First-principles data

A nitrogen vacancy defect neighboring a hydrogen interstitial defect (Vac_{N}–Hᵢ) in aluminum nitride (defect charge of +2) was studied in r2SCAN (remark: the H fills the vacancy), where its Al Bader charge (mean of 3 atoms, 2.0 Å from defect centre) equals 2.36 e, its net Bader charge of one aluminum atom located 2.6 Å from the centre of the defect equals 2.37 e, its N Bader charge (mean of 3 atoms, 3.0 Å from defect centre) equals -2.39 e, its net Bader charge of one aluminum atom located 3.0 Å from the centre of the defect equals 2.40 e, its N Bader charge (mean of 6 atoms, 3.1 Å from defect centre) equals -2.39 e and its net Bader charge of one nitrogen atom located 3.2 Å from the centre of the defect equals -2.40 e.
Within r2SCAN on r2SCAN+rVV10 geometries, a surface Al atom (bonded to 6 Ru and 4 Al, and to W of the adsorbate; 0.1 Å below the adsorbate-free surface's top heavy atom; one of 2 alike) beside reacted WCl6 (split into Cl4W (on Al and Ru) and 2 × Cl (on Al and Ru)) on clean RuAl(110) (adsorption density 1.00 nm⁻²) (remark: other products may be lower) is found to have a Bader atomic charge q(Al) in the electronic ground state of 1.87 e and a Bader charge of Al with the core hole (hole charge included) of 0.42 e.
A surface Al atom (bonded to H and 3 O; 0.6 Å above the adsorbate-free surface's top heavy atom) beside reacted trisilylamine (split into H8NSi3 (on Al and O) and H (on Al)) on bare α-Al2O3(0001) (coverage 0.73 per nm²) was studied in r2SCAN on r2SCAN+rVV10 geometries (remark: other products may be lower), where its Bader atomic charge q(Al) in the electronic ground state equals 2.41 e and its Bader charge of Al with the core hole (hole charge included) equals 2.73 e.
A surface Al atom (bonded to 6 Ni and 4 Al, and to Cl of the adsorbate; 0.1 Å above the adsorbate-free surface's top heavy atom; one of 4 alike) beside intact adsorbed TaCl5 on bare NiAl(110) (coverage 1.08 per nm²) was studied in r2SCAN on r2SCAN+rVV10 geometries, where its Bader atomic charge q(Al) in the electronic ground state equals 1.74 e and its Bader charge of Al with the core hole (hole charge included) equals 0.25 e.